| formula | symmetry | case | functional | remark | E_surf [J/m²] |
|---|---|---|---|---|---|
| orthorhombic TiPtGe2(100) slab | Pmn2_1 | thickness t = 7.4 Å | PBEsol | - | 1.6 |
| rock-salt ZrN(110) slab | - | thickness t = 4.9 Å | PBE | - | 2.7 |
| hexagonal NiCo2SiGe(11-20) slab | P-6m2 | thickness t = 5.7 Å | vdW-DF | doubtful: it includes the strain energy of another functional's geometry | 1.6 |
| Ga2NAs | R3m | (11-20) surface, 7.3 Å film | PBE+D3 | - | 0.4 |
| trigonal Au2CuSn3(10-10) slab | P-3m1 | thickness t = 3.7 Å | PBEsol | - | 0.7 |
| hexagonal HfSi(11-20) slab | P6_3/mmc | thickness t = 5.6 Å | PET-OMAD-S (machine-learned potential) | - | 1.8 |
| Cd2SSe | P3m1 | (11-20) surface, 8.6 Å film | r2SCAN+D4 | doubtful: it includes the strain energy of another functional's geometry | 0.4 |
| rhombohedral NiAl(10-10) slab | R-3m | thickness t = 3.9 Å | PBE | - | 1.6 |
| orthorhombic MoGeO4(010) slab | Cmmm | thickness t = 13.4 Å | SevenNet-0 (machine-learned potential) | not the ground state | 0.7 |
| LaYO3 | C2/m | (001) surface, 17.2 Å film | LDA | - | 0.9 |
| rock-salt ScN | Fm-3m | (001) surface, 6.8 Å film | PBEsol | doubtful: it includes the strain energy of another functional's geometry | 1.4 |
| InGaAlP3 | Imm2 | (010) surface, 7.9 Å film | PBE+D3(BJ) | doubtful: it includes the strain energy of another functional's geometry | 1.0 |